Calculated properties

crystal, space group, case, method, remark, result
amorphous In-Ga-Zn oxide (In:Ga:Zn = 2:1:2), -, "O atom (neighbours Zn at 1.95 Å (which has 5 O), Ga at 1.95 Å (5 O), In at 2.06 Å (6 O); 2.4 Å from the defect) at interstitial H (charge -1; as H on metal; nearest metals Ga at 1.7 Å, In at 1.8 Å, Zn at 3.0 Å, In at 3.0 Å and Zn at 3.1 Å)", r2SCAN, "not checked against measurements; a learned potential made the glass; usually not the lowest form at this charge; includes a lasting rearrangement of the glass; without the cell's charged background, about 0.2 eV higher per unit of positive charge; with the core hole its sign may differ", initial-state O 1s binding-energy shift (relative to its element's mean in the defect-free film) -0.70 eV; initial-state O 1s binding-energy shift (relative to the same atom without the defect) -0.45 eV
gaseous SiCl4, -, name: silicon tetrachloride, binary-encounter-Bethe (BEB) theory on G0W0 levels//ωB97X-D3(BJ), not checked against measurements, total electron-impact ionization cross section at 200 eV 11.4 Å²; total electron-impact ionization cross section at 500 eV 6.52 Å²; total electron-impact ionization cross section at 1000 eV 3.90 Å²
wet-etch step in which aqueous H3O⁺ cleaves the Si-Si bond of the Si cluster model SiH2F-SiH3 by acid hydrolysis, -, "1 M etchant, 3 more waters treated explicitly, associative channel", ωB97M-V/SMD//B3LYP-D4, "this method missed its lab check; probably too high, as the hydronium must stay beside the bond", gas-phase electronic part of the Gibbs energy barrier at 25 °C 214.6 kJ/mol; continuum solvation part of the Gibbs energy barrier at 25 °C -124.9 kJ/mol; zero-point part of the Gibbs energy barrier at 25 °C 8.4 kJ/mol; thermal enthalpy part of the Gibbs energy barrier at 25 °C -6.3 kJ/mol; entropic (-TΔS) part of the Gibbs energy barrier at 25 °C 62.7 kJ/mol
clean (100) surface of TiN, -, "surface Ti atom (bonded to H and 5 N; 0.1 Å below the adsorbate-free surface's top heavy atom; one of 2 alike) beside intact adsorbed SiH3(NMe2), surface coverage 0.86 nm⁻²", RPBE ΔSCF on r2SCAN+rVV10 geometries, "its lab check passed, but had no case like this; its calibration, in a metal, may not carry over", "core-level Ti 2p3/2 binding energy (from the Fermi level, calibrated to one measured line) 454.80 eV"
"Pca21-phase ZrO2 with magnesium on 3.12% of its cation sites, 1.56% of its O sites vacant to compensate and a further 1.56% vacant without compensation", -, "σ = 0, Zr31MgO62 SQS (one configuration), homogeneous P reversal through Pbcm, O anions traversing the metal planes", r2SCAN+rVV10, -, volume per cation site (at the transition state) 32.95 Å³; computed band gap (at the transition state) 1.54 eV
amorphous ternary oxide containing gallium and zinc in a mole ratio of 5 to 1, -, "Ga atom (bonded to 4 O; 3.92 Å from the defect) at interstitial H (charge -1; as a hydroxyl; nearest metals Ga at 2.2 Å, Zn at 2.5 Å, Ga at 2.5 Å, Ga at 2.7 Å and Ga at 3.1 Å)", r2SCAN, "not checked against measurements; a learned potential made the glass; metals trap two of the electrons; includes a lasting rearrangement of the glass; without the cell's charged background, about 0.2 eV higher per unit of positive charge; with the core hole its sign may differ", initial-state Ga 1s binding-energy shift (relative to its element's mean in the defect-free film) -0.18 eV; initial-state Ga 1s binding-energy shift (relative to the same atom without the defect) -0.21 eV
4H-SiC, P6_3mc, "B on the Si site neighboring Mg on the Si site, 4H polytype, charge 0, C1 symmetry, local vibrational mode: the 2nd highest of 3, in a phonon gap", r2SCAN, the ground state's spin is unsure, share of the mode's kinetic energy (on a C 1.75 Å from the defect's B) 0.28; share of the mode's kinetic energy (on a C 1.76 Å from the defect's B) 0.26; share of the mode's kinetic energy (on the defect's B) 0.13; share of the mode's kinetic energy (on a C 1.67 Å from the defect's B) 0.04; share of the mode's kinetic energy (on a C 1.79 Å from the defect's B) 0.02; share of the mode's kinetic energy (on a nearby C) 0.02
monoclinic As2Te3, -, "Rh on the As site, Wyckoff position 4i, 6-fold coordinated by Te, average bond length 2.87 Å", r2SCAN+rVV10, -, Bader charge of the Rh atom (defect charge 0) -0.10 e
cubic PtAl2 intermetallic, Fm-3m, "vacancy-mediated Sn diffusion, replacing aluminum, with an aluminum-site vacancy as its partner", PBEsol on r2SCAN geometries, the same calculation in r2SCAN missed its lab check, activation energy of diffusion at a fixed vacancy concentration 0.78 eV
InGaZnO4, P2/m, "N on O's site next to Si on Ga's site, with its cations ordered, on the O site with 2 Ga + 2 Zn neighbours at a mean 2.03 Å, net spin 0 μB at charge +2 and 1 μB at charge +1, in a metastable form at charge +2", HISS, a lower electronic state was found; such values missed their lab check, "relaxation energy (charge +2, from the geometry of charge +1) 1.69 eV"
interstitial hydrogen near the interfaces of a ZrO2/SiO2 bilayer dielectric on Si(001), -, "1.3 Å into the amorphous SiO2 from interface 1, the upper (001) face of Si against SiO2, bonded to 1 O at charge +1, bonded to 1 Si at charge -1", HISS, one site in one model; its rebonding leaves an atom further out short of a bond; not converged with the cell's size; its depth differs with its charge; the same calculation in HSE06 missed its lab check, transition level above valence band of Si (0/-1) 0.95 eV
H interstitial in amorphous In-Si-O (In:Si = 14:1), -, mean across sites, HSE06 (relaxed in HSE06), "a learned potential made the glass; not checked against measurements; leaves out levels buried in the valence band, so may be too shallow; some of its traps are shallow in r2SCAN, and may ionise in a larger cell", "filled Kohn-Sham defect level relative to the conduction band minimum (charge -1, as a hydroxyl beside two trapped electrons) -0.73 eV"